We ran r²SCAN on Cu3Au-type Ni3In (under +4.5% shear between [001] and [110]) and found that its average nearest-neighbor distance ⟨dNN⟩ is 2.574 angstrom, its shortest Ni–neighbor distance in the first coordination shell is 2.574 angstrom and its longest center-to-vertex distance in the Ni coordination polyhedron is 2.657 angstrom.